r2SCAN+rVV10 gives the tetragonal intermetallic TiVAl2 (110) surface (space group P4/mmm, no. 123) (9.6 Å thick) an electron work function of 4.22 eV.
HSEsol predicts that the (10-10) surface of La3Pt2NiSn3 (space group P-62m) (6.6 Å film) has an electron work function of 2.74 eV.
HSE03+SOC predicts that the trigonal intermetallic LaScPd2Ga2 (10-10) surface (space group P-3m1, no. 164) (11.5 Å thick) has an electron work function of 4.29 eV.
DFT-LDA gives the rhombohedral nickel gold tin antimonide Ni2AuSn2Sb2 (10-11) surface (space group R-3m, no. 166) (11.0 Å thick) an electron work function of 4.42 eV.
DFT (PBEsol) predicts that the rhombohedral intermetallic Ru2Pt3 (10-11) surface (space group R-3m, no. 166) (9.4 Å thick) has an electron work function of 5.18 eV.
r2SCAN+SOC gives the (100) surface of BaAgSn (space group P4/nmm) (7.3 Å film) an electron work function of 2.85 eV.
HISS gives the tetragonal intermetallic VWSn (101) surface (space group I4/mmm, no. 139) (9.4 Å thick) an electron work function of 3.76 eV.
vdW-DF predicts that the (101) surface of ScZrTe (space group P4/nmm) (10.9 Å film) has an electron work function of 2.39 eV.